Calculated properties

At the r2SCAN+rVV10 level, CuSi2P3 [Cc] shows a density of 3.32 g/cm³ and a cohesive energy of 4.34 eV/atom.
At the rev-vdW-DF2 level, orthorhombic In(NO2)Cl2 [Imm2] shows a density of 3.22 g/cm³.
According to r2SCAN+rVV10, CrWHS4 [P3m1] has a density of 5.26 g/cm³ and a cohesive energy of 4.53 eV/atom.
According to r2SCAN, tetragonal TiNi2ZnAl4 [I4/mmm] has a density of 5.20 g/cm³, an energy above competing phases of 31 meV/atom, a cohesive energy of 4.26 eV/atom and a states at Fermi level of 0.49 per eV per atom.
At the r2SCAN+rVV10 level, monoclinic Ga2Ti7O6 [C2/m] shows a density of 5.39 g/cm³, an energy above competing phases of -4 meV/atom, a cohesive energy of 6.24 eV/atom and a states at Fermi level of 0.33 per eV per atom.
At the BEEF-vdW level, tetragonal CsNbWO6 [P4_1] shows a density of 5.66 g/cm³.
At the r2SCAN level, AuCu3-type ThSn3 shows a density of 9.15 g/cm³, an energy above competing phases of 18 meV/atom, a cohesive energy of 4.35 eV/atom and a states at Fermi level of 0.69 per eV per atom. Experiment gives it a density of 9.3 g/cm³ (L12, 298 K, X-ray powder diffraction).
According to r2SCAN, tetragonal SrNi2Ge2 [I4/mmm] has a density of 6.52 g/cm³, an energy above competing phases of -22 meV/atom, a cohesive energy of 4.29 eV/atom and a states at Fermi level of 0.59 per eV per atom.
According to PBEsol, cubic Ni3Si8 [Pm-3m] has a density of 4.44 g/cm³ and a states at Fermi level of 0.29 per eV per atom.
According to r2SCANh, cubic Ti2MoGa [Fm-3m] has a density of 7.01 g/cm³.
According to r2SCAN, tetragonal YBi2O4I [P4/mmm] has a density of 7.81 g/cm³ and an energy above competing phases of -57 meV/atom.
At the r2SCAN level, trigonal SmMgCuAs2 [P3m1] shows a density of 6.09 g/cm³ and an energy above competing phases of 13 meV/atom.
At the PBEsol level, rhombohedral BaAl2O(BO3)2 [R32] shows a density of 3.03 g/cm³.
According to r2SCAN+rVV10, tetragonal ZrSiS [P4/nmm] has a density of 4.94 g/cm³, an energy above competing phases of -118 meV/atom, a cohesive energy of 6.02 eV/atom and a states at Fermi level of 0.12 per eV per atom. Measurements on it find a density of 4.96 g/cm³ (tetragonal, calculated from X-ray cell).
At the r2SCAN+rVV10 level, monoclinic KLaSiS4 [P2_1] shows a density of 3.12 g/cm³, an energy above competing phases of -41 meV/atom and a cohesive energy of 4.89 eV/atom. In experiments on KLaSiS4 (monoclinic), the density is 3.127 g/cm³ (single crystal, from X-ray cell).
According to r2SCAN, BaBeCl4 [I41/a] has a density of 3.11 g/cm³, an energy above competing phases of 30 meV/atom and a cohesive energy of 4.12 eV/atom.
At the r2SCAN level, Lu2IrPt [Fm-3m] shows a density of 15.99 g/cm³, an energy above competing phases of 36 meV/atom, a cohesive energy of 6.53 eV/atom and a states at Fermi level of 0.46 per eV per atom.
At the r2SCAN+D4 level, orthorhombic YSeF [Pnma] shows a density of 4.84 g/cm³ and an energy above competing phases of -3 meV/atom.
According to PBEsol, monoclinic NaNO3 [Cc] has a density of 2.19 g/cm³. In the lab, NaNO3 (trigonal, R-3c) shows a density of 2.26 g/cm³ (single crystal).
According to r2SCAN, rhombohedral CsSbF6 [R-3m] has a density of 4.04 g/cm³.
According to r2SCAN, SnW3O9 [P6/mmm] has a density of 7.52 g/cm³, an energy above competing phases of 49 meV/atom, a cohesive energy of 6.16 eV/atom and a states at Fermi level of 0.18 per eV per atom.
At the r2SCAN+rVV10 level, hexagonal Ba5Re3O15Br [P6_3cm] shows a density of 6.46 g/cm³, an energy above competing phases of -92 meV/atom and a cohesive energy of 5.91 eV/atom.
At the r2SCAN level, B2 LuZn [Pm-3m] shows a density of 9.63 g/cm³, an energy above competing phases of -66 meV/atom, a cohesive energy of 3.28 eV/atom and a states at Fermi level of 0.63 per eV per atom.
At the r2SCAN level, cubic PmTmMg2 [Fm-3m] shows a density of 5.45 g/cm³, an energy above competing phases of 4 meV/atom and a states at Fermi level of 1.11 per eV per atom.
At the rev-vdW-DF2 level, orthorhombic NbMo2ReTe8 [Pmm2] shows a density of 8.07 g/cm³ and an energy above competing phases of 13 meV/atom.
According to r2SCAN, orthorhombic ZrTi2O [Cmmm] has a density of 5.67 g/cm³, an energy above competing phases of -41 meV/atom and a states at Fermi level of 0.56 per eV per atom.
At the r2SCAN level, tetragonal CdBeSiO4 [I-4] shows a density of 4.49 g/cm³, an energy above competing phases of 1 meV/atom and a cohesive energy of 5.53 eV/atom.
At the r2SCAN+rVV10 level, monoclinic TlSbSe2 [Cm] shows a density of 6.84 g/cm³, an energy above competing phases of 31 meV/atom and a cohesive energy of 3.00 eV/atom.
According to r2SCAN, hexagonal HfAuAl [P-62m] has a density of 12.32 g/cm³, a cohesive energy of 5.10 eV/atom and a states at Fermi level of 0.277 per eV per atom.
According to r2SCAN, γ-TiH [P4_2/mmc] has a density of 4.10 g/cm³, an energy above competing phases of -8 meV/atom, a cohesive energy of 3.93 eV/atom and a states at Fermi level of 0.44 per eV per atom.
According to r2SCAN, tetragonal Sc2TcIn [P4/mmm] has a density of 6.41 g/cm³ and a states at Fermi level of 0.67 per eV per atom.
According to r2SCAN, cubic Li2PtP [F-43m] has a density of 8.03 g/cm³, a cohesive energy of 3.78 eV/atom and a states at Fermi level of 0.295 per eV per atom.